Simulation summary

Q: What does LAK on r2SCAN geometries give for a Zn atom (neighbours O at 1.98, 1.99 and 1.99 Å; H at 1.63 Å; nearest metal Zn at 2.86 Å; 1.63 Å from the defect) at interstitial H (charge -1; as H on metal; nearest metals Zn at 1.6 Å, Zn at 1.7 Å, Zn at 2.9 Å, In at 2.9 Å and Ga at 3.0 Å) in amorphous mixed oxide of indium, gallium and zinc in the atomic proportions 5:1:3 (remark: such values missed their lab check; a learned potential made the glass; usually not the lowest form at this charge)?
A: The ⁶⁷Zn NMR quadrupolar coupling parameter C_Q is -8.5 MHz and the EFG asymmetry parameter η is 0.27.

Q: What does HSE06 on r2SCAN geometries give for a Zn atom (bonded to 4 O; 3.79 Å from the defect) at an O vacancy holding one H (charge -1; as H on metal; the missing O was bonded to 3 In; nearest metals In at 1.9 Å, In at 2.2 Å, In at 2.4 Å, In at 2.5 Å and Ga at 3.6 Å) in amorphous In-Ga-Zn oxide (In:Ga:Zn = 5:1:6) (remark: such values missed their lab check; a learned potential made the glass; it may ionize in a larger cell; metals trap two of the electrons, and in HSE06 such forms are almost never as stable as charge +1; includes a lasting rearrangement of the glass)?
A: The ⁶⁷Zn NMR quadrupolar coupling parameter C_Q is -14.6 MHz.

Q: What does r²SCAN give for a Zn atom (bonded to 4 O; 3.55 Å from the defect) at an O vacancy (charge +2; the missing O was bonded to 1 In, 1 Ga and 1 Zn; nearest metals Zn at 2.2 Å, Ga at 2.5 Å, In at 2.7 Å, Ga at 3.2 Å and In at 3.4 Å) in amorphous InGaZnO4 generated with a cooling rate of 3 K/ps (remark: such values missed their lab check; a learned potential made the glass)?
A: The ⁶⁷Zn NMR quadrupolar coupling parameter C_Q is 41.5 MHz and the EFG asymmetry parameter η is 0.40.

Task: estimate the LAK on r2SCAN geometries result for a Zn atom (bonded to 4 O; 3.83 Å from the defect) at an O vacancy holding one H (charge +1; as H on metal; the missing O was bonded to 3 In and 1 Zn; nearest metals Zn at 1.8 Å, In at 2.1 Å, In at 2.5 Å, In at 2.6 Å and Zn at 3.6 Å) in amorphous In-Ga-Zn oxide (In:Ga:Zn = 3:1:2) (remark: such values missed their lab check; a learned potential made the glass).
Answer: ⁶⁷Zn NMR quadrupolar coupling parameter C_Q 14.0 MHz

Q: What does LAK on r2SCAN geometries give for a Zn atom (bonded to 3 O at 1.86 to 1.92 Å) in gallium zinc oxide (amorphous, 1 Ga per 5 Zn) (defect-free, quenched sample 1) (remark: such values missed their lab check; a learned potential made the glass)?
A: The ⁶⁷Zn NMR quadrupolar coupling parameter C_Q is 55.8 MHz.

Q: What does HSE06 on r2SCAN geometries give for a Zn atom (bonded to 4 O; 3.69 Å from the defect) at an O vacancy holding one H (charge -1; as H on metal; the missing O was bonded to 4 Zn; nearest metals Zn at 1.1 Å, Zn at 1.6 Å, Zn at 2.2 Å, Zn at 3.2 Å and Zn at 3.3 Å) in amorphous mixed oxide of indium, gallium and zinc in the atomic proportions 1:1:4 (remark: such values missed their lab check; a learned potential made the glass; metals trap two of the electrons, and in HSE06 such forms are almost never as stable as charge +1; includes a lasting rearrangement of the glass)?
A: The ⁶⁷Zn NMR quadrupolar coupling parameter C_Q is -24.5 MHz.

Task: estimate the HSE06 on r2SCAN geometries result for a Zn atom (bonded to 5 O; 3.36 Å from the defect) at an O vacancy holding one H (charge +1; as H on metal; the missing O was bonded to 2 In and 1 Zn; nearest metals In at 1.8 Å, Zn at 1.9 Å, In at 2.1 Å, In at 3.3 Å and Zn at 3.4 Å) in amorphous mixed oxide of indium, gallium and zinc in the atomic proportions 3:1:1 (remark: such values missed their lab check; a learned potential made the glass; includes a lasting rearrangement of the glass).
Answer: ⁶⁷Zn NMR quadrupolar coupling parameter C_Q -14.1 MHz

Q: What does HSE06 on r2SCAN geometries give for a Zn atom (bonded to 4 O; 3.49 Å from the defect) at an O vacancy holding two H (charge 0; as two H on metals; the missing O was bonded to 3 In; nearest metals In at 2.0 Å, In at 2.3 Å, In at 2.8 Å, Zn at 3.5 Å and Zn at 3.6 Å) in indium zinc oxide (amorphous, 1 In per 5 Zn) (remark: such values missed their lab check; a learned potential made the glass)?
A: The ⁶⁷Zn NMR quadrupolar coupling parameter C_Q is -17.5 MHz.

Task: estimate the r²SCAN result for a Zn atom (bonded to 4 O at 1.88 to 2.12 Å) in amorphous mixed oxide of indium, gallium and zinc in the atomic proportions 2:1:2 (defect-free, quenched sample 2) (remark: such values missed their lab check; a learned potential made the glass).
Answer: ⁶⁷Zn NMR quadrupolar coupling parameter C_Q 30.8 MHz and EFG asymmetry parameter η 0.57

Q: What does r²SCAN give for a Zn atom (bonded to 4 O; 3.88 Å from the defect) (the lower in coupling of 2 such) at an O vacancy (charge 0; the missing O was bonded to 1 In and 3 Zn; nearest metals Zn at 1.4 Å, Zn at 1.8 Å, In at 2.0 Å, Zn at 2.5 Å and Zn at 3.1 Å) in amorphous In-Zn oxide (In:Zn = 1:3) (remark: such values missed their lab check; a learned potential made the glass; the structure isn't a minimum in HSE06)?
A: The ⁶⁷Zn NMR quadrupolar coupling parameter C_Q is -22.1 MHz and the EFG asymmetry parameter η is 0.56.

Task: estimate the r2SCAN with semicore states result for a Zn atom (bonded to 4 O at 1.98 to 2.00 Å) in amorphous In-Zn oxide (In:Zn = 1:1) (defect-free, quenched sample 4) (remark: such values missed their lab check; a learned potential made the glass).
Answer: ⁶⁷Zn NMR quadrupolar coupling parameter C_Q -11.0 MHz

Q: What does r²SCAN give for a Zn atom (bonded to 4 O at 1.92 to 2.06 Å) in amorphous mixed oxide of indium, gallium and zinc in the atomic proportions 2:1:1 (defect-free, quenched sample 6) (remark: such values missed their lab check; a learned potential made the glass)?
A: The ⁶⁷Zn NMR quadrupolar coupling parameter C_Q is 13.3 MHz and the EFG asymmetry parameter η is 0.78.